{"formula": "RaMnTeO₆", "sg": "P312", "case": "at 2 gigapascals", "xc": "DFT-HSE06", "largest spin moment on one atom [μB]": 2.924}
{"formula": "cadmium mercury zinc selenide (CdHg₃Zn₄Se₈)", "sg": "P3m1", "case": "biaxially strained by -0.8% in the (101̄0) plane", "xc": "DFT-r2SCAN", "volume [Å³ per atom]": 25.7}
{"formula": "zircon scandium vanadate", "xc": "TPSS", "onset of strong absorption (10 per μm) [eV]": 3.730, "reflectance at 589 nm [%]": 18.02, "refractive index at 589 nm": 2.475, "extinction coefficient at 589 nm": 0.000, "refractive index at 193 nm": 2.619, "extinction coefficient at 193 nm": 1.519}
{"formula": "Ti₃SbO₂", "sg": "P3̄m1", "xc": "OFR2", "computed band gap [eV]": 0.00}
{"formula": "intermetallic Pd₂Cu₂Ag₃", "sg": "Cm", "case": "biaxially strained by +1% in the (010) plane", "xc": "DFT-PBEsol", "density of states within about 0.2 eV of the Fermi level [states/eV per atom]": 0.298, "energy relative to the unstrained cell [meV/atom]": 0.771, "mean in-plane stress, positive in tension [GPa]": 0.740}
{"formula": "Cu₂SiSe₃", "sg": "P2₁/c", "xc": "r2SCAN-L", "remark": "doubtful: it includes the strain energy of another functional's geometry", "energy of formation [eV per atom]": -0.25}
{"formula": "intermetallic Ti₃MoCo₂", "sg": "P3̄m1", "case": "in the Ti₃MoRh₂ lattice", "xc": "BEEF-vdW", "net moment [μB per atom]": 0.06}
{"formula": "SnCdSSe", "sg": "Pm", "case": "in the SnGeSSe lattice", "xc": "vdW-DF-cx", "density of states within about 0.2 eV of the Fermi level [states/eV per atom]": 0.064}
{"formula": "intermetallic RuNi₃Cu₄", "sg": "Cmm2", "xc": "BEEF-vdW", "density of states within about 0.2 eV of the Fermi level [states/eV per atom]": 1.176, "spin polarisation near the Fermi level [%]": -40.98, "largest spin moment on one atom [μB]": 0.593}
{"formula": "zirconium titanium selenide (Zr₃TiSe)", "sg": "Pm3̄m", "xc": "MACE-MPA-0 (machine-learned potential)", "volume [Å³ per atom]": 24.9}
{"formula": "TaMoCN", "sg": "P3m1", "xc": "r2SCAN+rVV10", "remark": "doubtful: it includes the strain energy of another functional's geometry", "energy of formation [eV per atom]": -0.57}
{"formula": "YScTi₂V₂Ir₄", "sg": "C222", "case": "biaxially strained by -3% in the (001) plane", "xc": "DFT-r2SCAN", "lattice constant a [Å]": 5.742, "lattice constant b [Å]": 10.03, "lattice constant c [Å]": 6.139, "density [g/cm³]": 10.34, "mean distance to the nearest neighbour [Å]": 2.584, "shortest distance from V to its first shell of neighbours [Å]": 2.444}
{"formula": "CuGaSi₂O₆", "sg": "R3", "case": "at 5 gigapascals", "xc": "DFT-r2SCAN", "mean electron mass [electron masses]": 0.38}
{"formula": "indium zinc oxide (In₂Zn₂O₅)", "sg": "P3̄m1", "xc": "DFT (LDA)", "mean electron mass [electron masses]": 0.20}
{"formula": "intermetallic Mn₄FeNi₃", "sg": "Pmmm", "case": "uniaxial [010] strain of -1%", "xc": "SevenNet-0 (machine-learned potential)", "energy relative to the unstrained cell [meV/atom]": 0.590, "uniaxial stress, positive in tension [GPa]": -1.529}
{"formula": "TiFe6Ge6", "sg": "Immm", "xc": "DFT-r2SCAN", "net moment [μB per atom]": 1.09}